Relaxed structures from a DFT study of Sc on Si's site at the Si core of the basal 90° Shockley partial in SiC (P63mc)

They can include metastable forms and reference structures, such as a clean host or a free molecule. Learned potentials proposed many of the starting structures, and made any amorphous part.

The defect in the dipole's cell (C448ScSi447, charge +1), relaxed in r2SCAN:
896
Lattice="19.5527 -20.1928 -1.5565 17.7566 20.1928 1.5522 0 0 12.3107" pbc="T T T"
Si 8.972 -2.385 -0.184
C 8.887 -5.504 -0.063
C 26.392 -2.791 -0.105
C 17.586 -17.961 -0.017
Si 19.379 -17.34 -0.011
C 19.459 -15.448 -0.012
Si 15.951 -14.784 -0.013
Si 21.248 -14.824 -0.012
C 15.974 -12.898 -0.013
C 21.284 -12.923 -0.013
Si 14.211 -12.266 -0.013
Si 19.514 -12.289 -0.012
Si 24.853 -12.311 -0.019
C 14.203 -10.397 -0.013
C 19.517 -10.398 -0.011
C 24.863 -10.398 -0.012
Si 12.428 -9.786 -0.015
Si 17.74 -9.765 -0.011
Si 23.077 -9.765 -0.011
Si 28.431 -9.756 -0.013
C 12.407 -7.915 -0.019
C 17.712 -7.874 -0.009
C 23.061 -7.858 -0.007
C 28.439 -7.821 -0.006
Si 8.88 -7.352 -0.036
Si 14.166 -7.281 -0.012
Si 19.48 -7.246 -0.007
Si 24.841 -7.217 -0.007
Si 30.236 -7.206 -0.02
C 14.123 -5.405 -0.007
C 19.422 -5.355 -0.004
C 24.793 -5.32 -0.002
C 30.268 -5.294 -0.031
Si 10.64 -4.885 -0.019
Si 5.409 -4.812 -0.022
Si 15.866 -4.749 -0.004
Si 21.184 -4.717 -0.004
Si 32.091 -4.681 -0.02
Si 26.569 -4.646 -0.015
C 10.65 -3.055 -0.008
C 5.492 -2.927 -0.019
C 15.766 -2.857 0.005
C 21.067 -2.817 -0.004
C 32.215 -2.773 -0.046
Si 13.982 -2.253 0.006
Si 3.793 -2.238 0.009
Si 19.252 -2.205 0.001
Si 24.625 -2.19 -0.007
Si 30.431 -2.115 -0.028
C 13.783 -0.366 0.03
C 19.057 -0.316 0.005
C 24.361 -0.273 0
C 36.016 -0.301 -0.009
C 4.058 -0.346 0.07
Si 5.935 0.244 0.122
Si 11.989 0.23 0.072
Si 27.525 0.574 0.107
Si 9.405 0.206 1.202
C 8.071 -3.028 1.363
C 8.969 2.096 1.413
C 20.237 -17.979 1.531
C 22.123 -15.466 1.529
C 16.811 -15.428 1.525
Si 23.923 -14.851 1.521
Si 18.591 -14.806 1.526
C 13.328 -12.875 1.526
C 18.624 -12.912 1.526
C 23.954 -12.94 1.521
Si 16.86 -12.278 1.526
Si 22.178 -12.299 1.526
C 11.548 -10.408 1.524
C 16.857 -10.396 1.527
C 22.185 -10.401 1.528
C 27.539 -10.407 1.523
Si 9.772 -9.805 1.522
Si 15.083 -9.773 1.527
Si 20.404 -9.767 1.529
Si 25.761 -9.753 1.526
C 9.762 -7.943 1.51
C 15.057 -7.892 1.526
C 20.379 -7.868 1.532
C 25.76 -7.826 1.532
Si 11.526 -7.322 1.525
Si 16.817 -7.257 1.53
Si 22.154 -7.238 1.533
Si 27.547 -7.159 1.535
C 6.256 -5.457 1.515
C 11.504 -5.463 1.529
C 16.763 -5.372 1.534
C 22.097 -5.342 1.536
C 27.546 -5.2 1.546
Si 8.028 -4.876 1.457
Si 13.236 -4.785 1.531
Si 18.515 -4.73 1.536
Si 23.869 -4.703 1.538
Si 29.435 -4.633 1.529
C 2.893 -2.872 1.54
C 13.163 -2.895 1.544
C 18.4 -2.835 1.54
C 23.748 -2.799 1.543
C 29.693 -2.789 1.52
Si 6.373 -2.358 1.526
Si 11.392 -2.309 1.527
Si 16.6 -2.218 1.546
Si 21.921 -2.198 1.541
Si 33.137 -2.172 1.522
C 1.349 -0.316 1.549
C 21.701 -0.301 1.541
C 33.367 -0.274 1.499
Si 19.886 0.326 1.546
Si 35.172 0.34 1.522
Si 24.893 0.509 1.547
Si 29.944 0.462 1.514
C 3.357 2.194 1.55
C 19.732 2.218 1.547
C 30.105 2.333 1.547
Si 5.186 2.797 1.544
Si 10.753 2.759 1.516
Si 16.153 2.823 1.549
Si 21.47 2.868 1.549
Si 31.884 2.92 1.538
C 5.251 4.697 1.535
C 10.689 4.662 1.531
C 16.07 4.712 1.544
C 21.401 4.746 1.547
C 31.932 4.797 1.539
Si 7.059 5.309 1.508
Si 12.47 5.318 1.54
Si 17.838 5.356 1.545
Si 28.434 5.464 1.545
C 7.078 7.231 1.527
C 12.444 7.229 1.541
C 17.8 7.25 1.544
C 23.122 7.274 1.546
C 28.426 7.323 1.54
Si 10.654 7.857 1.537
Si 16.013 7.871 1.543
Si 21.343 7.886 1.544
Si 26.653 7.919 1.544
C 10.657 9.776 1.541
C 16.008 9.766 1.543
C 21.331 9.762 1.542
C 26.643 9.776 1.536
Si 14.229 10.404 1.543
Si 19.558 10.396 1.543
Si 24.867 10.384 1.539
C 24.864 12.249 1.534
C 14.252 12.312 1.545
C 19.573 12.285 1.543
Si 16.041 12.931 1.545
Si 21.347 12.898 1.541
C 16.099 14.826 1.546
C 21.39 14.779 1.542
Si 17.895 15.45 1.547
Si 16.267 17.995 1.547
Sc 27.615 -2.24 1.587
C 11.154 -0.42 1.593
C 16.39 -0.331 1.562
Si 3.156 0.303 1.566
Si 14.566 0.286 1.585
C 14.383 2.179 1.552
C 24.959 2.32 1.56
Si 26.709 2.967 1.603
C 26.673 4.82 1.559
Si 23.15 5.399 1.551
C 18.013 17.347 1.552
C 28.086 -0.09 1.67
C 6.746 -0.522 1.758
C 8.277 -0.526 2.471
Si 8.807 -2.356 2.905
Si 8.88 -7.339 3.044
C 8.876 -5.48 3.019
Si 10.614 -4.83 3.049
C 30.798 -0.234 2.999
Si 32.565 0.373 3.041
Si 7.944 2.72 2.972
C 7.956 4.643 3.026
C 17.58 -17.961 3.062
Si 19.374 -17.34 3.067
C 19.456 -15.448 3.066
Si 15.956 -14.778 3.065
Si 21.245 -14.823 3.066
C 15.978 -12.895 3.066
C 21.282 -12.923 3.065
Si 14.211 -12.271 3.067
Si 19.512 -12.289 3.066
Si 24.855 -12.312 3.058
C 14.205 -10.401 3.066
C 19.516 -10.398 3.068
C 24.864 -10.399 3.064
Si 12.431 -9.791 3.063
Si 17.739 -9.767 3.068
Si 23.078 -9.765 3.067
Si 28.431 -9.755 3.062
C 12.414 -7.925 3.059
C 17.711 -7.875 3.069
C 23.062 -7.858 3.071
C 28.439 -7.82 3.071
Si 14.168 -7.282 3.063
Si 19.479 -7.247 3.071
Si 24.842 -7.215 3.072
Si 30.236 -7.204 3.076
C 14.126 -5.405 3.066
C 19.42 -5.356 3.076
C 24.793 -5.317 3.077
C 30.269 -5.293 3.088
Si 5.409 -4.818 3.064
Si 15.865 -4.746 3.073
Si 21.182 -4.719 3.077
Si 32.095 -4.688 3.076
Si 26.567 -4.633 3.118
C 5.498 -2.941 3.072
C 10.573 -2.936 3.057
C 15.763 -2.853 3.082
C 21.06 -2.821 3.081
C 32.228 -2.79 3.096
Si 3.788 -2.248 3.079
Si 13.973 -2.247 3.088
Si 19.247 -2.205 3.081
Si 24.618 -2.19 3.101
Si 30.458 -2.12 3.053
C 13.697 -0.365 3.143
C 3.975 -0.35 3.109
C 19.044 -0.317 3.079
C 24.364 -0.281 3.075
C 36.007 -0.3 3.073
Si 5.768 0.241 3.146
Si 0.511 0.322 3.092
Si 17.241 0.311 3.09
Si 22.497 0.355 3.087
C 6.071 2.131 3.067
C 11.663 2.122 3.087
C 17.072 2.204 3.085
C 22.363 2.241 3.089
C 32.717 2.265 3.071
Si 2.493 2.831 3.092
Si 13.453 2.784 3.091
Si 18.824 2.844 3.084
Si 24.083 2.92 3.126
Si 34.496 2.876 3.073
Si 29.296 3.019 3.095
C 13.379 4.683 3.081
C 18.744 4.729 3.083
C 24.041 4.783 3.094
C 29.307 4.863 3.08
Si 9.76 5.281 3.065
Si 15.157 5.337 3.084
Si 20.5 5.374 3.085
Si 25.792 5.438 3.101
Si 31.08 5.448 3.079
C 9.759 7.21 3.075
C 15.123 7.24 3.082
C 20.465 7.259 3.082
C 25.774 7.302 3.084
Si 7.978 7.864 3.069
Si 13.333 7.863 3.082
Si 18.683 7.879 3.082
Si 23.997 7.901 3.083
Si 29.313 7.924 3.08
C 13.333 9.769 3.082
C 18.673 9.764 3.082
C 23.985 9.765 3.078
Si 11.554 10.422 3.081
Si 16.899 10.4 3.082
Si 22.211 10.389 3.08
C 11.569 12.346 3.084
C 16.92 12.298 3.083
C 22.217 12.268 3.079
Si 18.701 12.918 3.083
Si 23.989 12.869 3.073
Si 13.367 12.956 3.082
C 18.756 14.808 3.085
C 13.414 14.86 3.083
Si 20.541 15.427 3.083
Si 15.227 15.47 3.085
C 15.343 17.369 3.085
Si 18.917 17.979 3.093
Si 11.818 0.221 3.189
C 27.544 2.397 3.16
C 26.382 -2.775 3.259
Si 27.874 0.59 3.445
Si 8.34 0.215 4.293
C 8.058 -3.007 4.496
Si 29.973 0.54 4.472
C 8.798 2.082 4.503
C 20.235 -17.978 4.605
C 22.122 -15.465 4.603
C 16.808 -15.433 4.604
Si 18.589 -14.809 4.606
Si 23.922 -14.85 4.596
C 13.324 -12.886 4.604
C 18.623 -12.913 4.606
C 23.954 -12.939 4.597
Si 16.859 -12.279 4.606
Si 22.178 -12.298 4.603
C 11.549 -10.408 4.601
C 16.857 -10.397 4.607
C 22.187 -10.398 4.607
C 27.538 -10.408 4.598
Si 9.772 -9.806 4.596
Si 15.083 -9.772 4.604
Si 20.405 -9.765 4.607
Si 25.758 -9.757 4.604
C 9.763 -7.945 4.582
C 15.056 -7.889 4.605
C 20.382 -7.866 4.61
C 25.755 -7.834 4.61
Si 11.524 -7.32 4.588
Si 16.816 -7.256 4.608
Si 22.157 -7.233 4.61
Si 27.541 -7.184 4.617
C 6.257 -5.463 4.596
C 11.503 -5.457 4.582
C 16.761 -5.371 4.612
C 22.101 -5.337 4.617
C 27.528 -5.259 4.633
Si 8.019 -4.867 4.556
Si 13.242 -4.796 4.605
Si 18.513 -4.73 4.615
Si 23.873 -4.685 4.62
Si 29.332 -4.61 4.601
C 2.895 -2.866 4.62
C 13.177 -2.917 4.615
C 18.399 -2.835 4.62
C 23.731 -2.782 4.641
C 29.326 -2.632 4.582
Si 11.411 -2.363 4.627
Si 6.378 -2.298 4.608
Si 16.601 -2.218 4.622
Si 21.908 -2.191 4.629
Si 33.15 -2.173 4.613
C 1.363 -0.317 4.64
C 16.403 -0.331 4.629
C 21.669 -0.302 4.609
C 33.358 -0.276 4.598
Si 14.592 0.288 4.643
Si 19.872 0.327 4.617
Si 35.164 0.341 4.612
Si 25.108 0.383 4.643
C 3.372 2.188 4.633
C 14.399 2.181 4.625
C 19.721 2.219 4.622
C 24.965 2.279 4.644
C 30.148 2.391 4.617
Si 10.684 2.686 4.599
Si 5.206 2.782 4.627
Si 16.16 2.826 4.624
Si 21.46 2.866 4.628
Si 31.902 2.942 4.614
C 10.657 4.621 4.611
C 5.258 4.687 4.615
C 16.074 4.714 4.621
C 21.397 4.748 4.623
C 26.665 4.838 4.647
C 31.944 4.812 4.615
Si 7.066 5.295 4.588
Si 12.453 5.298 4.617
Si 17.84 5.357 4.622
Si 23.143 5.411 4.627
Si 28.431 5.456 4.63
C 7.081 7.223 4.604
C 12.436 7.218 4.618
C 17.801 7.251 4.621
C 23.119 7.283 4.62
C 28.427 7.319 4.621
Si 10.652 7.857 4.614
Si 16.014 7.872 4.62
Si 21.341 7.889 4.621
Si 26.653 7.916 4.623
C 10.657 9.777 4.618
C 16.008 9.766 4.62
C 21.329 9.764 4.619
C 26.642 9.773 4.613
Si 14.23 10.407 4.62
Si 19.557 10.396 4.621
Si 24.868 10.385 4.616
C 14.252 12.314 4.621
C 19.572 12.285 4.621
C 24.866 12.253 4.611
Si 16.041 12.932 4.622
Si 21.346 12.897 4.619
C 16.098 14.827 4.624
C 21.39 14.778 4.62
Si 17.895 15.452 4.625
C 18.011 17.35 4.631
Si 16.263 17.996 4.629
Si 27.327 -2.083 4.681
C 6.595 -0.402 4.687
Si 3.184 0.298 4.666
Si 26.674 2.985 4.68
C 11.024 -0.533 4.837
C 26.883 -0.228 4.785
C 9.482 -0.553 5.514
Si 8.973 -2.385 5.971
C 17.584 -17.963 6.138
Si 19.377 -17.341 6.144
C 19.458 -15.449 6.143
Si 15.946 -14.791 6.141
Si 21.247 -14.825 6.143
C 15.971 -12.903 6.143
C 21.284 -12.923 6.143
Si 14.209 -12.27 6.141
Si 19.513 -12.289 6.144
Si 24.853 -12.311 6.136
C 14.203 -10.399 6.142
C 19.517 -10.398 6.145
C 24.863 -10.4 6.142
Si 12.428 -9.786 6.14
Si 17.74 -9.766 6.145
Si 23.081 -9.759 6.145
Si 28.433 -9.764 6.14
C 12.407 -7.914 6.136
C 17.712 -7.874 6.147
C 23.069 -7.848 6.149
C 28.442 -7.836 6.147
Si 8.88 -7.352 6.119
Si 14.166 -7.28 6.143
Si 19.48 -7.245 6.149
Si 24.852 -7.203 6.149
Si 30.234 -7.207 6.137
C 8.887 -5.504 6.092
C 14.123 -5.404 6.148
C 30.258 -5.287 6.131
Si 10.641 -4.885 6.136
Si 5.409 -4.812 6.133
Si 32.082 -4.69 6.14
C 10.65 -3.055 6.147
C 5.493 -2.927 6.136
C 32.164 -2.781 6.134
Si 30.371 -2.115 6.112
C 24.223 -0.268 6.13
C 36.011 -0.302 6.146
C 30.645 -0.218 6.069
Si 32.504 0.374 6.118
C 11.69 2.122 6.143
Si 7.955 2.724 6.09
C 7.96 4.646 6.125
Si 9.761 5.284 6.144
Si 7.979 7.864 6.146
C 19.42 -5.355 6.154
C 24.818 -5.287 6.158
Si 15.865 -4.748 6.152
Si 21.182 -4.715 6.156
Si 26.612 -4.622 6.187
C 15.765 -2.856 6.161
C 21.052 -2.817 6.165
Si 13.982 -2.253 6.161
Si 3.794 -2.238 6.165
Si 19.243 -2.203 6.163
Si 24.619 -2.132 6.182
C 13.784 -0.365 6.186
C 4.058 -0.346 6.225
C 19.046 -0.314 6.167
Si 11.989 0.23 6.228
Si 0.503 0.324 6.165
Si 17.233 0.311 6.174
Si 22.48 0.347 6.151
C 6.102 2.14 6.183
C 17.068 2.204 6.167
C 22.347 2.243 6.16
C 32.705 2.26 6.15
C 27.522 2.356 6.22
Si 2.49 2.834 6.166
Si 13.465 2.796 6.155
Si 18.823 2.842 6.165
Si 24.064 2.934 6.164
Si 34.49 2.871 6.155
Si 29.278 2.953 6.17
C 13.384 4.689 6.157
C 18.743 4.728 6.162
C 24.031 4.8 6.16
C 29.297 4.823 6.164
Si 15.161 5.34 6.158
Si 20.501 5.373 6.164
Si 25.783 5.449 6.177
Si 31.07 5.431 6.156
C 9.76 7.212 6.152
C 15.126 7.24 6.159
C 20.466 7.26 6.161
C 25.77 7.311 6.164
Si 13.335 7.861 6.156
Si 18.683 7.878 6.161
Si 23.994 7.904 6.161
Si 29.313 7.926 6.157
C 13.335 9.766 6.157
C 18.673 9.764 6.16
C 23.983 9.768 6.155
Si 11.556 10.415 6.158
Si 16.899 10.4 6.16
Si 22.21 10.39 6.158
C 11.575 12.332 6.163
C 16.92 12.298 6.161
C 22.217 12.268 6.157
Si 13.37 12.95 6.163
Si 18.701 12.919 6.16
Si 23.99 12.866 6.152
C 13.423 14.85 6.167
C 18.756 14.809 6.163
Si 20.541 15.43 6.162
Si 15.23 15.467 6.166
C 15.352 17.367 6.174
Si 18.919 17.98 6.174
C 26.554 -2.679 6.27
Si 5.935 0.244 6.277
Si 27.173 0.54 6.516
Si 9.405 0.206 7.357
C 8.072 -3.028 7.518
Si 8.028 -4.876 7.612
Si 25.082 0.529 7.571
C 8.969 2.096 7.568
C 20.237 -17.979 7.686
C 22.123 -15.467 7.683
C 16.811 -15.43 7.679
Si 23.923 -14.852 7.676
Si 18.59 -14.807 7.681
C 13.327 -12.877 7.681
C 18.624 -12.912 7.682
C 23.954 -12.94 7.677
Si 16.859 -12.278 7.68
Si 22.179 -12.297 7.681
C 11.548 -10.406 7.679
C 16.857 -10.397 7.682
C 22.188 -10.396 7.683
C 27.538 -10.411 7.677
Si 9.771 -9.804 7.677
Si 15.083 -9.773 7.681
Si 20.405 -9.764 7.684
Si 25.759 -9.758 7.681
C 9.762 -7.942 7.666
C 15.057 -7.892 7.681
C 20.384 -7.864 7.687
C 25.758 -7.834 7.687
Si 11.525 -7.322 7.681
Si 16.817 -7.257 7.685
Si 22.159 -7.231 7.688
Si 27.547 -7.194 7.688
C 6.256 -5.457 7.67
C 11.504 -5.463 7.685
C 16.761 -5.372 7.69
C 22.106 -5.334 7.693
C 27.552 -5.273 7.699
Si 13.235 -4.785 7.686
Si 18.512 -4.729 7.693
Si 23.879 -4.683 7.695
Si 29.382 -4.661 7.684
C 2.895 -2.872 7.695
C 13.163 -2.895 7.699
C 18.393 -2.834 7.7
C 23.755 -2.786 7.704
C 29.452 -2.759 7.682
Si 6.374 -2.358 7.681
Si 11.392 -2.309 7.682
Si 16.597 -2.218 7.703
Si 21.918 -2.184 7.7
Si 33.118 -2.175 7.677
C 11.154 -0.42 7.749
C 1.349 -0.316 7.703
C 16.391 -0.33 7.723
C 21.688 -0.297 7.704
C 33.357 -0.279 7.653
Si 3.156 0.303 7.721
Si 14.567 0.286 7.744
Si 19.888 0.327 7.707
Si 35.166 0.338 7.677
Si 29.94 0.397 7.665
C 3.357 2.194 7.705
C 14.384 2.179 7.708
C 19.727 2.219 7.704
C 30.093 2.291 7.704
C 24.919 2.383 7.71
Si 5.186 2.797 7.699
Si 10.753 2.759 7.671
Si 16.153 2.823 7.705
Si 21.467 2.865 7.702
Si 31.87 2.9 7.692
Si 26.668 2.999 7.743
C 5.251 4.697 7.69
C 10.69 4.661 7.686
C 16.07 4.712 7.7
C 21.399 4.747 7.703
C 26.669 4.85 7.722
C 31.925 4.784 7.694
Si 7.059 5.308 7.663
Si 12.47 5.317 7.695
Si 17.839 5.356 7.701
Si 23.146 5.406 7.706
Si 28.431 5.466 7.696
C 7.078 7.23 7.681
C 12.445 7.227 7.696
C 17.801 7.25 7.699
C 23.12 7.281 7.701
C 28.427 7.326 7.694
Si 10.655 7.854 7.693
Si 16.013 7.871 7.699
Si 21.342 7.888 7.7
Si 26.653 7.922 7.699
C 10.659 9.772 7.696
C 16.008 9.765 7.699
C 21.329 9.763 7.697
C 26.643 9.778 7.691
Si 14.23 10.403 7.698
Si 19.558 10.396 7.698
Si 24.866 10.384 7.694
C 24.864 12.25 7.689
C 14.253 12.31 7.701
C 19.573 12.286 7.698
Si 16.042 12.93 7.701
Si 21.347 12.899 7.696
C 16.1 14.824 7.704
C 21.391 14.78 7.697
Si 17.896 15.45 7.704
C 18.013 17.347 7.711
Si 16.267 17.994 7.708
Si 27.656 -2.103 7.751
C 6.746 -0.522 7.913
C 28.171 -0.241 7.872
C 8.277 -0.526 8.627
Si 8.807 -2.357 9.061
Si 7.944 2.72 9.127
C 17.582 -17.96 9.217
Si 19.375 -17.339 9.222
C 19.457 -15.447 9.22
Si 15.96 -14.774 9.219
Si 21.246 -14.823 9.22
C 15.979 -12.893 9.221
C 21.282 -12.922 9.219
Si 14.213 -12.269 9.22
Si 19.513 -12.288 9.221
Si 24.855 -12.314 9.213
C 14.205 -10.4 9.22
C 19.517 -10.397 9.222
C 24.864 -10.402 9.219
Si 12.431 -9.791 9.218
Si 17.739 -9.766 9.222
Si 23.082 -9.761 9.222
Si 28.433 -9.764 9.218
C 12.413 -7.925 9.214
C 17.712 -7.875 9.224
C 23.069 -7.848 9.226
C 28.442 -7.837 9.226
Si 8.88 -7.338 9.2
Si 14.168 -7.282 9.219
Si 19.48 -7.245 9.226
Si 24.853 -7.206 9.227
Si 30.235 -7.208 9.229
C 8.876 -5.479 9.175
C 14.125 -5.406 9.221
C 19.421 -5.355 9.229
C 24.821 -5.291 9.229
C 30.261 -5.289 9.236
Si 5.41 -4.818 9.219
Si 10.614 -4.83 9.205
Si 15.864 -4.747 9.229
Si 21.182 -4.715 9.23
Si 32.089 -4.697 9.227
Si 26.616 -4.632 9.223
C 5.499 -2.941 9.227
C 10.573 -2.936 9.212
C 15.761 -2.853 9.239
C 21.055 -2.818 9.233
C 32.184 -2.797 9.23
C 26.564 -2.693 9.197
Si 3.789 -2.248 9.234
Si 13.972 -2.247 9.244
Si 19.247 -2.205 9.236
Si 24.666 -2.136 9.206
Si 30.408 -2.12 9.226
C 19.055 -0.316 9.245
C 36.006 -0.3 9.226
C 24.414 -0.241 9.175
C 30.812 -0.245 9.17
Si 0.51 0.322 9.246
Si 22.56 0.358 9.213
Si 32.57 0.367 9.205
C 6.071 2.131 9.222
C 11.663 2.122 9.243
C 17.074 2.204 9.243
C 22.361 2.243 9.243
C 32.718 2.26 9.225
Si 2.493 2.83 9.246
Si 13.453 2.784 9.247
Si 18.826 2.843 9.24
Si 34.496 2.875 9.227
Si 29.294 3.011 9.233
C 7.956 4.643 9.181
C 13.379 4.682 9.237
C 18.745 4.728 9.24
C 29.306 4.858 9.23
Si 9.76 5.28 9.22
Si 15.157 5.336 9.239
Si 20.502 5.373 9.241
Si 31.079 5.445 9.231
C 9.759 7.209 9.23
C 15.124 7.239 9.238
C 20.466 7.26 9.239
C 25.771 7.315 9.241
Si 7.978 7.862 9.224
Si 13.334 7.861 9.237
Si 18.684 7.878 9.238
Si 23.994 7.905 9.24
Si 29.314 7.927 9.233
C 13.333 9.768 9.238
C 18.674 9.764 9.237
C 23.983 9.769 9.235
Si 11.554 10.419 9.236
Si 16.899 10.399 9.237
Si 22.21 10.391 9.236
C 11.569 12.344 9.238
C 16.921 12.297 9.238
C 22.216 12.269 9.235
Si 18.701 12.917 9.238
Si 23.989 12.869 9.228
Si 13.368 12.951 9.238
C 18.757 14.807 9.24
C 13.413 14.853 9.238
Si 20.542 15.427 9.239
Si 15.225 15.467 9.24
C 15.331 17.368 9.241
Si 18.92 17.979 9.248
C 13.697 -0.365 9.299
C 3.975 -0.35 9.264
Si 5.768 0.241 9.301
Si 11.818 0.221 9.344
Si 17.247 0.312 9.251
C 27.541 2.38 9.284
Si 24.072 2.934 9.251
C 24.035 4.8 9.255
Si 25.784 5.456 9.251
Si 27.882 0.57 9.546
Si 8.34 0.215 10.448
Si 30 0.559 10.637
C 9.763 -7.944 10.738
Si 11.524 -7.32 10.744
C 11.502 -5.457 10.738
Si 8.019 -4.867 10.711
C 8.057 -3.007 10.651
C 23.753 -2.77 10.746
Si 33.155 -2.172 10.749
C 8.798 2.082 10.658
Si 7.066 5.295 10.743
C 20.236 -17.977 10.76
C 22.122 -15.464 10.758
C 16.811 -15.429 10.759
Si 18.591 -14.807 10.76
Si 23.922 -14.85 10.752
C 13.326 -12.878 10.759
C 18.624 -12.912 10.76
C 23.954 -12.939 10.753
Si 16.86 -12.276 10.761
Si 22.179 -12.298 10.757
C 11.548 -10.407 10.758
C 16.857 -10.395 10.761
C 22.187 -10.399 10.76
C 27.538 -10.408 10.756
Si 9.772 -9.805 10.752
Si 15.083 -9.771 10.759
Si 20.405 -9.765 10.761
Si 25.758 -9.758 10.758
C 15.056 -7.889 10.759
C 20.383 -7.864 10.764
C 25.755 -7.836 10.764
Si 16.817 -7.256 10.763
Si 22.159 -7.232 10.765
Si 27.542 -7.188 10.762
C 6.257 -5.463 10.752
C 16.761 -5.372 10.767
C 22.106 -5.334 10.767
C 27.53 -5.265 10.767
Si 13.242 -4.797 10.76
Si 18.514 -4.73 10.769
Si 23.88 -4.682 10.765
Si 29.336 -4.616 10.765
C 2.896 -2.866 10.775
C 13.176 -2.917 10.771
C 18.399 -2.836 10.775
C 29.333 -2.633 10.769
Si 11.411 -2.363 10.783
Si 6.377 -2.298 10.763
Si 16.601 -2.219 10.777
Si 21.927 -2.192 10.76
Si 27.346 -2.119 10.794
C 6.595 -0.402 10.842
C 1.364 -0.317 10.794
C 16.404 -0.332 10.785
C 21.732 -0.299 10.762
C 33.368 -0.275 10.756
Si 3.184 0.298 10.821
Si 14.592 0.288 10.799
Si 19.899 0.329 10.776
Si 35.17 0.342 10.768
Si 25.142 0.401 10.751
C 3.372 2.188 10.789
C 14.399 2.181 10.781
C 19.73 2.218 10.781
C 24.976 2.288 10.782
C 30.157 2.407 10.764
Si 10.683 2.686 10.755
Si 5.206 2.782 10.782
Si 16.161 2.826 10.78
Si 21.468 2.865 10.777
Si 31.913 2.95 10.764
Si 26.678 3.001 10.789
C 10.656 4.621 10.766
C 5.258 4.687 10.77
C 16.074 4.714 10.777
C 21.4 4.746 10.782
C 26.669 4.846 10.79
C 31.948 4.818 10.769
Si 12.453 5.297 10.772
Si 17.841 5.357 10.778
Si 23.145 5.411 10.784
Si 28.434 5.464 10.774
C 7.081 7.222 10.76
C 12.437 7.216 10.773
C 17.802 7.25 10.777
C 23.12 7.283 10.781
C 28.428 7.324 10.773
Si 10.653 7.855 10.77
Si 16.014 7.871 10.776
Si 21.341 7.889 10.778
Si 26.653 7.919 10.778
C 10.659 9.772 10.773
C 16.009 9.765 10.776
C 21.329 9.764 10.775
C 26.643 9.775 10.77
Si 14.23 10.405 10.775
Si 19.557 10.396 10.776
Si 24.867 10.386 10.771
C 14.253 12.312 10.776
C 19.572 12.285 10.777
C 24.865 12.254 10.766
Si 16.042 12.93 10.776
Si 21.346 12.898 10.775
C 16.1 14.825 10.777
C 21.39 14.778 10.776
Si 17.896 15.451 10.779
C 18.013 17.349 10.783
Si 16.265 17.995 10.778
C 26.896 -0.249 10.886
C 11.023 -0.533 10.993
C 9.482 -0.554 11.669
C 30.655 -0.2 12.242
Si 7.955 2.724 12.246
Si 0.506 0.324 12.32
Si 17.237 0.311 12.326
Si 22.506 0.361 12.314
Si 32.52 0.384 12.278
C 6.102 2.14 12.338
C 11.69 2.123 12.298
C 17.071 2.203 12.322
C 22.367 2.244 12.32
C 32.71 2.269 12.305
C 27.542 2.379 12.327
Si 2.491 2.834 12.321
Si 13.465 2.796 12.31
Si 18.826 2.841 12.32
Si 24.087 2.924 12.3
Si 34.496 2.875 12.31
Si 29.315 2.995 12.313
C 7.96 4.646 12.281
C 13.383 4.689 12.312
C 18.744 4.727 12.318
C 24.043 4.785 12.322
C 29.303 4.845 12.314
Si 9.76 5.284 12.3
Si 15.16 5.34 12.314
Si 20.501 5.372 12.318
Si 25.791 5.443 12.329
Si 31.08 5.444 12.31
C 9.76 7.212 12.307
C 15.125 7.241 12.314
C 20.466 7.258 12.317
C 25.773 7.305 12.32
Si 7.979 7.864 12.302
Si 13.335 7.861 12.311
Si 18.683 7.878 12.316
Si 23.996 7.903 12.318
Si 29.313 7.927 12.312
C 13.335 9.766 12.313
C 18.674 9.764 12.315
C 23.984 9.766 12.312
Si 11.556 10.415 12.313
Si 16.899 10.4 12.315
Si 22.211 10.389 12.313
C 11.576 12.331 12.315
C 16.92 12.298 12.316
C 22.217 12.267 12.312
Si 13.371 12.949 12.316
Si 18.701 12.918 12.316
Si 23.99 12.866 12.307
C 13.423 14.849 12.316
C 18.756 14.809 12.317
Si 20.541 15.43 12.317
Si 15.232 15.467 12.316
C 15.355 17.366 12.313
Si 18.919 17.98 12.327
